Computed values

cubic Zr$_{2}$Co$_{6}$B (Fm$\bar{3}$m) by GGA-PBEsol -> volume 11.6 Å³/atom
trigonal Ti$_{2}$N$_{2}$Te (P$\bar{3}$m1) by TM -> volume 14.1 Å³/atom
Pt9AuSn2 (P4/mmm) by HSE -> volume 16.0 Å³/atom
monoclinic ordered Mg$_{0.5}$Zn$_{0.375}$Cd$_{0.125}$Se (C2), ε_[001] = +3%, uniaxial by HSE -> volume 25.6 Å³/atom